First-principles data

crystal	symmetry	theory	result
monoclinic Tl₂BiAsTe₄	P2/m	r2SCAN+rVV10	occupied Bi 6p band center relative to the valence band maximum -3.83 eV; 4s-projected electron count per As site in the occupied bands 2.0; occupied As 4s band center relative to the valence band maximum -10.81 eV; 4p-projected electron count per As site in the occupied bands 2.9; occupied As 4p band center relative to the valence band maximum -4.02 eV; 5s-projected electron count per Te site in the occupied bands 1.8
triclinic CuIn₃Se₅	P1	r2SCAN+rVV10	conduction-band effective mass 0.11 m₀
hexagonal Y₂PdAl₃	P6₃/mmc	r2SCAN	NN Pd–Al separation 2.72 Å; NN Y–Al separation 3.21 Å
orthorhombic V₃F₁₀	Pmma	r2SCAN+U	plasma frequency ω_p 1.08 eV; rms Fermi velocity ⟨v_F²⟩^(1/2) 1.51 ×10⁵ m/s; bulk resistivity × electron mean free path 67.2 ×10⁻¹⁶ Ω m²; min. plasma freq. 0.18 eV; maximum Drude plasma frequency 1.61 eV; ρλ product along the best axis 31.7 ×10⁻¹⁶ Ω m²
Sc4AgZnAl2	R-3m	r2SCAN	electric field gradient V_zz at Ag 0.27 ×10²¹ V/m²; EFG asymmetry parameter η at the Ag site 0.00; electric field gradient V_zz at Zn -0.16 ×10²¹ V/m²; EFG asymmetry parameter η at the Zn site 0.00; unsigned quadrupole coupling constant (QCC) of Zn 0.476 MHz; highest ν_NQR(Zn) 0.143 MHz
monoclinic La₈RhAg₂	C2/m	r2SCAN	plasma frequency ω_p 2.43 eV; rms Fermi velocity ⟨v_F²⟩^(1/2) 2.54 ×10⁵ m/s; bulk resistivity × electron mean free path 22.9 ×10⁻¹⁶ Ω m²; min. plasma freq. 2.10 eV; maximum Drude plasma frequency 2.59 eV; ρλ product along the best axis 20.4 ×10⁻¹⁶ Ω m²
C2H10MoN2O10S2	C2/c	r2SCAN+U+rVV10	computed band gap 3.29 eV
Ba3NpO6	C2/m	r2SCAN+U	net magnetic moment μ 0.00 μB/atom
orthorhombic Na₂BaH₄	Cmcm	r2SCAN+rVV10	mean atoms-in-molecules (AIM) basin volume for Na 10.0 Å³; mean atoms-in-molecules (AIM) basin volume for Ba 27.9 Å³; mean atoms-in-molecules (AIM) basin volume for H 16.6 Å³
monoclinic K₂PtF₈	C2/m	r2SCAN	formation energy per atom -1.93 eV/atom
monoclinic ZnPdScO₄	C2/c	r2SCAN shifted to the HSE06 gap	RI at 589 nm (along b) 2.57; index of refraction along a at a wavelength of 589 nm 2.70; refractive index along c* at a wavelength of 589 nm 3.09
monoclinic Na₅PaO₅	C2/m	r2SCAN	6d-projected electron count per Pa site in the occupied bands 1.8; occupied Pa 6d band center relative to the valence band maximum -2.56 eV; 5f-projected electron count per Pa site in the occupied bands 1.5; occupied Pa 5f band center relative to the valence band maximum -1.27 eV; 2p-projected electron count per O site in the occupied bands 5.0; occupied O 2p band center relative to the valence band maximum -1.47 eV
YScMg2	P4/mmm	r2SCAN	imaginary dielectric function ε_2 (interband only) at 3 eV 7.6; imaginary dielectric function ε_2 (interband only) at 5 eV 6.7
monoclinic V₂W₆Al	C2/m	r2SCAN	formation energy per atom -0.03 eV/atom
orthorhombic YNiGa	Pnma	r2SCAN	imaginary dielectric function ε_2 (interband only) at 0.5 eV 84; imaginary dielectric function ε_2 (interband only) at 0.75 eV 56; imaginary dielectric function ε_2 (interband only) at 1 eV 32; imaginary dielectric function ε_2 (interband only) at 1.25 eV 21; imaginary dielectric function ε_2 (interband only) at 1.5 eV 21; imaginary dielectric function ε_2 (interband only) at 2 eV 18
monoclinic Mg₂TiTa₂N₆	C2/m	r2SCAN	K/μ 1.72; longitudinal speed of sound 6.67 km/s; transverse acoustic velocity 3.82 km/s; Debye-averaged speed of sound 4.24 km/s; T_Debye 565 K; amorphous limit of the lattice thermal conductivity 1.6 W/mK